Simulation summary

Crystal & Symmetry & Case & Theory & Remark & Defect concentration for a 10% reduction in lattice thermal conductivity at 300 K [cm⁻³] & Defect concentration for a 50% reduction in lattice thermal conductivity at 300 K [cm⁻³] \\
\hline
3C-SiC & F-43m & Re on C's site, charge +1, 2 unpaired electrons, Re relaxed off the site, no free-carrier scattering & r²SCAN + T-matrix and Boltzmann transport & this method missed its lab check on dopants that give free carriers; the defect's scattering is probably a little low; leaves out scattering by the defect's spin or reorientation & 1.2e+18 & 2.5e+19 \\